Crystal & Space group & Case & Theory & Remark & Result \\
\hline
MoC & P-6m2 & Au(C) & r2SCAN & - & Bader charge of Au -0.64 e; magnetic moment of Au 0 μB; relaxation volume 17.3 Å³; shortest Au-Mo distance 2.41 Å; shortest Au-C distance 2.82 Å \\
wurtzite AlN(0001) film sandwiched between two Al(111) electrodes under short-circuit boundary conditions & - & 12 cation planes thick, fcc Al strained to fit the film, abrupt single-domain model, at the interface that the polarization points away from & r2SCAN+rVV10 & not checked against measurements; an electrode reconstructed & areal density of contacts from the film's N to the electrode's Al 12.0 per nm²; shortest length of contacts from the film's N to the electrode's Al 1.91 Å; mean length of contacts from the film's N to the electrode's Al 1.93 Å; areal density of contacts from the film's Al to the electrode's Al 3.4 per nm²; shortest length of contacts from the film's Al to the electrode's Al 2.90 Å; mean length of contacts from the film's Al to the electrode's Al 2.90 Å \\
hydroxylated (001) surface of monoclinic ZrO2 with 7.5 bridging OH groups per nm² & - & band of the O-H stretch of OH bonded to two Zr (3 modes per cell) at the reacting site before the step O-H* + MoO2Cl2 → O-MoO2Cl* + HCl, slab model with a cell area of 1.1 nm² & rev-vdW-DF2 & not checked against measurements & infrared intensity (per cell, field normal to the surface) 29 km/mol \\
gaseous ScBr3 & - & name: scandium tribromide & binary-encounter-Bethe (BEB) theory on G0W0 levels//ωB97X-D3(BJ) & not checked against measurements & electron-impact ionization rate coefficient (Maxwellian electrons, kT = 2 eV) 4.9e-16 m³/s; electron-impact ionization rate coefficient (Maxwellian electrons, kT = 3 eV) 4.3e-15 m³/s; electron-impact ionization rate coefficient (Maxwellian electrons, kT = 5 eV) 2.8e-14 m³/s; electron-impact ionization rate coefficient (Maxwellian electrons, kT = 10 eV) 1.3e-13 m³/s \\
ZnInGaO4 & R3m & Pt(In), ordered model, q = +1 & PBEsol (partly with r2SCAN force constants) + T-matrix & not checked against measurements; the defect's scattering is probably a little low; a charged defect's resonance can depend on the cell's size; the real, disordered material conducts heat much less well & lowest resonant phonon-scattering frequency (sharp or broad, from the scattering phase shifts) 2.4 THz \\
near-interface Si vacancy, SiO2 on relaxed (001) Si0.5Ge0.5 & - & in the Si0.5Ge0.5, 8.9 Å away from interface 2, site bonded to 2 germanium and 2 silicon atoms & HSE06 & one site in one model; one charge is only metastable; this method missed its lab check & vertical level above valence band of Si0.5Ge0.5 (charge +1 to 0) 0.08 eV; relaxation energy after the vertical transition (charge +1 to 0) 0.13 eV; vertical level above valence band of Si0.5Ge0.5 (charge 0 to +1) -0.17 eV; relaxation energy after the vertical transition (charge 0 to +1) 0.12 eV; mass-weighted displacement ΔQ between the charge states (+1/0) 2.3 amu^½ Å \\
MoO(OH)I2(ads) → MoO2I2(ads) + H(ads) on the Mo(111) surface & - & - & harmonic transition-state theory on rev-vdW-DF2 & this method missed its lab check on barriers & log10 of the forward rate constant in s⁻¹ (200 °C) 1.8; log10 of the forward rate constant in s⁻¹ (300 °C) 3.7; log10 of the forward rate constant in s⁻¹ (400 °C) 5.0 \\
single B atom adsorbed on Au(100) & - & - & r2SCAN+rVV10 & the saddle lies beneath the surface & distance to the nearest Au atom (at the easiest hop's saddle) 2.01 Å; height above the clean surface's outermost atom (at the easiest hop's saddle) -0.46 Å; Bader charge (at the easiest hop's saddle) 0.76 e; magnitude of its Hirshfeld spin moment (at the easiest hop's saddle) 0.00 μB \\
RhSi & Pnma & freestanding 1.91-nm-thick (001)-oriented thin film, 24 atomic layers thick, Si surface and Rh subsurface layers 0.93 Å apart on each side before relaxation, [010] transport at 300 K, resolved by projection onto atom-centered spheres & r2SCAN & - & share of the ballistic conductance (layer 7 from the top, Rh) 8.2 %; share of the ballistic conductance (layer 8 from the top, Si) 0.8 %; share of the ballistic conductance (layer 9 from the top, Si) 0.7 %; share of the ballistic conductance (layer 10 from the top, Rh) 5.9 %; share of the ballistic conductance (layer 11 from the top, Rh) 5.9 %; share of the ballistic conductance (layer 12 from the top, Si) 0.5 % \\
single W adatom on the Al(111) surface alloy with 25 at.% In in the outermost layer & - & - & r2SCAN+rVV10 & this method missed its lab check on metal adatoms; functionals disagree on its spin; the added element's arrangement is assumed; one such structure, met by chance & adsorption energy from the free atom, once it has entered or rearranged the surface -7.619 eV \\
platinum interstitial in hydrogenated SiCN glass, 39 at.% hydrogen & - & charge state q = 0, arithmetic mean over cells & PBEsol on r2SCAN geometries & not checked against measurements; the glass is a bond-switching model; a lower path may be missing & barrier to migrate 10 Å from its lowest site 2.67 eV \\
AlN(0001) under H coverage & - & neutral Y atom on Al's site, 3/4-monolayer H on the top-layer atoms, 1.00 nm² in-plane cell & r2SCAN+rVV10 & includes a rearrangement of the surface & mean length of the Y atom's bonds to the host (in the top atomic layer (a covered site)) 2.31 Å; mean length of the Y atom's bonds to the host (in the top atomic layer (a threefold site)) 2.29 Å; mean length of the Y atom's bonds to the host (in the third atomic layer) 2.21 Å; mean length of the Y atom's bonds to the host (in the fifth atomic layer) 2.19 Å \\
a bilayer of SnSSe (S-Sn-Se from the bottom) on SnSe2 in AbC AbC stacking & - & sites lettered from the bottom, anions in capitals, strained to a common lattice & HSE06 on r2SCAN+rVV10 geometries & not checked against measurements & calculated band gap 1.24 eV \\
amorphous Ga-Zn oxide (Ga:Zn = 5:1) & - & Ga atom (bonded to 5 O; 2.05 Å from the defect) at an O vacancy (charge 0; the missing O was bonded to 3 Ga and 1 Zn; nearest metals Ga at 1.6 Å, Ga at 1.8 Å, Ga at 2.1 Å, Zn at 2.7 Å and Ga at 3.5 Å) & HSE06 on r2SCAN geometries & such values missed their lab check; a learned potential made the glass & quadrupole coupling C_Q of ⁷¹Ga -14.0 MHz \\
insertion MoO2Br2(g) + SiHCl(g) → MoO2(SiHBrCl)Br(g) & - & - & ωB97X-D3(BJ) & a species has a lower, rearranged form & Mo-Br distance (broken bond, in the product) 3.71 Å; Mo-Br Mayer bond order (broken bond, in the product) 0.06; Mo-Si distance (new bond in the product) 2.53 Å; Mo-Si Mayer bond order (new bond in the product) 0.89; Si-Br distance (new bond in the product) 2.20 Å; Si-Br Mayer bond order (new bond in the product) 1.16 \\
3C-GaP & - & H(i)-V(Ga) associate, charge 0, spin 1, about C3v symmetry, nucleus: Ga with 4 P at 2.34 to 2.37 Å, 2.34 Å from the atom with the most spin, mean of 3 alike & DD-PBE0 on HSE06 geometries & the isotropic part lacks core polarization & isotropic ⁶⁹Ga hyperfine coupling a -20.1 MHz; axial ⁶⁹Ga hyperfine coupling b (A∥ = a + 2b) -0.64 MHz \\
4H-SiC & - & V(Si)-Al(Si) associate, hk configuration on Si sites, total magnetic moment 3 μ_B for q = -2 and 2 μ_B for q = -3 & r2SCAN & the spin is unsure; the pair isn't bound at some charges & mass-weighted displacement ΔQ between the charge states (-2/-3) 0.72 amu^½ Å; largest displacement of an atom between the charge states (-2/-3) 0.06 Å \\
a-SiO2 (1 OH per 6 Si, Si36O75H6 supercell) & - & reaction Si-OH + CH3OH → Si-OCH3 + H2O of one molecule with one Si-OH bond, at one 1.61 Å bond picked as typical, with the attacked Si bonded to 4 O, and the leaving O to 1 H and 1 Si at an angle of 123° to the bond, before the molecule comes & r2SCAN+rVV10 & the glass is a bond-switching model & Bader charge of the attacked Si 3.26 e; Bader charge of the leaving O -1.47 e \\
amorphous indium gallium zinc oxide with an atomic ratio of In:Ga:Zn = 4:1:1 & - & O atom (bonded to 2 In and 1 Ga; 2.55 Å from the defect) at interstitial H (charge -1; as H on metal; nearest metals Ga at 1.6 Å, In at 2.0 Å, In at 3.1 Å, In at 3.3 Å and In at 3.4 Å) & r2SCAN & not checked against measurements; a learned potential made the glass; usually not the lowest form at this charge; includes a lasting rearrangement of the glass; without the cell's charged background, about 0.2 eV higher per unit of positive charge; with the core hole its sign may differ & initial-state O 1s binding-energy shift (relative to its element's mean in the defect-free film) -0.27 eV; initial-state O 1s binding-energy shift (relative to the same atom without the defect) 0.03 eV \\
Hf atom migration along the coincidence-matched Cu(111)/TiN(111) heterointerface with N-terminated TiN & - & 4:3 coincidence cell, rotation angle 30°, TiN strained by -2.4% and -2.4% & PBEsol & the same calculation in r2SCAN missed its lab check; an idealized interface; may depend on the cell's width & migration barrier of the Hf interstitial or interstitialcy (along [-101]) 2.38 eV; migration barrier of the Hf interstitial or interstitialcy (along [1-21]) 2.38 eV \\
Ta & Im-3m & S(i), minimum-energy position, CN = 6 (S–Ta), via dissociation of H2S into dissolved S and free H2 & PBEsol on rescaled r2SCAN geometries & not checked against measurements & solution energy (without zero-point energy) 0.00 eV; solution energy (with zero-point energy from r2SCAN) -0.06 eV \\
anatase (TiO2) & - & N(O), total magnetization (μB): 0 for q = +5, 1 for q = +4 & r2SCAN & it has rearranged away from the named sites; one charge is never the lowest (negative U); such values missed their lab check & relaxation energy (charge +5, from the geometry of charge +4) 1.29 eV; Huang Rhys factor (charge +5, from the geometry of charge +4) 26; effective phonon energy (charge +5, along the +5/+4 configuration coordinate) 45 meV; effective phonon energy (charge +4, along the +5/+4 configuration coordinate) 46 meV \\
initially bare Rh(111), after adsorbing 16.1 S per nm² & - & reaction 1/2 S2(g) → S(surface), 0.75 nm² cell & r2SCAN+rVV10 & this method missed its lab check; a rebuilt layer, which a real surface needn't reach; r2SCAN+rVV10's magnetism here may be an artefact & mean reaction energy (from zero up to this coverage) -2.11 eV; mean reaction energy (from 12.1 per nm² up to this coverage) -1.68 eV \\
C-for-N substitution in the TiN(001)/a-HfO2/TiN(001) stack (excess O: 5.2 nm⁻²) & - & outermost electrode layer at interface 1, site coordinated by 1 Hf + 5 Ti, 8.6×10¹³ cm⁻² & PBEsol & one site in one model; not checked against measurements & formation energy at the electrode's Fermi level (against graphite and N2 molecules) 2.21 eV \\
In-Ga-O in the amorphous phase (In:Ga at. ratio 2:1) & - & In atom (bonded to 6 O and 1 H; to 6 O without the defect; 2.27 Å from the defect) at interstitial H (charge -1; as H on metal; nearest metals In at 1.8 Å, In at 2.3 Å, Ga at 2.5 Å, In at 3.2 Å and Ga at 3.5 Å) & LAK on r2SCAN geometries & such values missed their lab check, which had only other elements; a learned potential made the glass; usually not the lowest form at this charge & quadrupole coupling C_Q of ¹¹⁵In 199 MHz \\
near-interface Ge vacancy, SiO2 on relaxed (001) Si0.25Ge0.75 & - & in the Si0.25Ge0.75, 2.1 Å away from interface 2, site bonded to 2 germanium and 2 silicon atoms & HSE06 & one site in one model; one charge is only metastable; not converged with the cell's size; this method missed its lab check & transition level above valence band of Si0.25Ge0.75 (+1/0) -0.27 eV; transition level below conduction band of Si0.25Ge0.75 (+1/0) 1.10 eV; transition level above valence band of amorphous SiO2 (+1/0) 4.11 eV; transition level below conduction band of amorphous SiO2 (+1/0) 3.37 eV \\
transition state of the gas-phase protolysis Sc(Me-amd)Cp2 + CH3OH → Sc(CH3O)Cp2 + HMe-amd & - & singlet path; HMe-amd: N,N'-dimethylacetamidine, Me-amd: N,N'-dimethylacetamidinate & ωB97X-D3(BJ) & - & Sc-N distance (breaking bond) 2.20 Å; Sc-N Mayer bond order (breaking bond) 0.87; H-O distance (breaking bond) 1.00 Å; H-O Mayer bond order (breaking bond) 0.83; Sc-O distance (forming bond) 2.33 Å; Sc-O Mayer bond order (forming bond) 0.34 \\
hexagonal GaN & - & Na(Ga), charge -2, C3v symmetry, atom: the defect's Na, with 4 N as neighbours & r2SCAN & - & on-site force constant (stiffest axis, with all other atoms held) 9.22 eV/Å²; on-site force constant (middle axis, with all other atoms held) 9.05 eV/Å²; on-site force constant (softest axis, with all other atoms held) 8.07 eV/Å² \\
amorphous indium gallium zinc oxide with an atomic ratio of In:Ga:Zn = 1:1:4 & - & Zn atom (with a share of the trapped electrons; neighbours O at 2.02, 2.04 and 2.08 Å; nearest metal Ga at 2.56 Å; 1.73 Å from the defect) at an O vacancy (charge 0; the missing O was bonded to 1 Ga and 2 Zn; nearest metals Ga at 1.5 Å, Zn at 1.7 Å, Zn at 2.2 Å, Zn at 3.1 Å and Zn at 3.2 Å) & r2SCAN & a learned potential made the glass & gain of s electrons in the atom's sphere (relative to the same atom without the defect) 0.05 \\
Pca2₁ ZrO2 with 6.25% Al on cation sites and 3.12% Cl on anion sites & - & zero pressure, one Zr30Al2O62Cl2 SQS & r2SCAN+rVV10 & - & effective coordination number of Al 5.3; mean bond length of Al 1.926 Å; effective coordination number of Zr 6.4; mean bond length of Zr 2.138 Å; effective coordination number of O 3.2; mean bond length of O 2.120 Å \\
Ta2AlC & P6_3/mmc & B(i), most stable site, B replaces C and kicks it off its lattice site, B bonded to 6 Ta, displaced C off-lattice, B from B2H6 releasing H2 & r2SCAN+rVV10 on rescaled r2SCAN geometries & not checked against measurements; the lowest interstitial has a host atom off its site, which may take a high barrier to reach; in the undisturbed crystal it would dissolve less, bind to vacancies more strongly and perhaps move faster & solution energy (without zero-point energy) 0.99 eV; solution energy (with zero-point energy from r2SCAN) 0.68 eV \\
(V_O + H) complex near the interface of an amorphous Al2O3 layer on SnO(001) & - & within non-crystalline Al2O3, 1.1 Å from interface no. 1 & HISS & one site in one model; one charge is only metastable; the same calculation in HSE06 missed its lab check & transition level above valence band of SnO (0/-1) 0.49 eV \\